First-principles data

Crystal & Space group & Theory & Shear modulus of elasticity [GPa] & Young's modulus of elasticity [GPa] \\
\hline
Na3 S8 Sn4 & C2/m, No. 12 & r²SCAN+rVV10 & 22 & 55 \\
Al1 Cu6 Ge1 & Pmm2, No. 25 & r²SCAN & 59 & 155 \\
lithium nitrate & R3̄c, No. 167 & r²SCAN & 31 & 76 \\
Ni3 Ta4 & P6/mmm, No. 191 & PBEsol & 125 & 318 \\
Ba1 Cd1 Ni2 & Pmma, No. 51 & r²SCAN & 26 & 65 \\
Ac3 In11 & Immm, No. 71 & r²SCAN+rVV10 & 25 & 65 \\
Cu3 In1 O6 & C2/m, No. 12 & r²SCAN & 44 & 113 \\
Cu2 Zn1 Zr3 & Fd3̄m, No. 227 & r²SCAN & 39 & 105 \\
Al3 Eu1 Pd2 & P6/mmm, No. 191 & r²SCAN & 50 & 130 \\
sodium dimolybdate & P1̄, No. 2 & r²SCAN & 23 & 59 \\
Ba4Bi3 & I-43d & r²SCAN & 13 & 34 \\
Na2Te4O9 & P-1 & r²SCAN & 18 & 44 \\
SbAs & R3m & LDA & 35 & 87 \\
terbium tantalate & P2/c, No. 13 & r²SCAN & 78 & 203 \\
crednerite CuMnO₂ & - & r²SCAN+U+rVV10 & 43 & 117 \\
Ag1 Be2 Pd3 & P4/mmm, No. 123 & r²SCAN & 66 & 175 \\
Ga1 Sn1 Y2 & P2₁/m, No. 11 & PBEsol & 47 & 116 \\
Ca3 Mg1 O4 & Cmmm, No. 65 & r²SCAN & 84 & 205 \\
F12 H12 Hf1 O4 W1 & C2/m, No. 12 & r²SCAN+rVV10 & 9 & 21 \\
NiAs-type RhBi & - & r²SCAN+rVV10 & 48 & 130 \\
TaSi & Cmcm & r²SCAN & 106 & 273 \\
Sr3Ag8 & Immm & r²SCAN & 14 & 39 \\
Au2 In3 Tb3 & P6̄2m, No. 189 & r²SCAN & 35 & 91 \\
Ba3 Ir2 O9 Zn1 & P6₃/mmc, No. 194 & r²SCAN & 49 & 130 \\